PET-MAD-S 1.6 (machine-learned potential) predicts that Sc3InN4 (C2/m) (C2/m order with 38% unlike pairs) has a ΔE relative to the C2/m ordered structure (46% unlike pairs) of -1.410 meV atom⁻¹.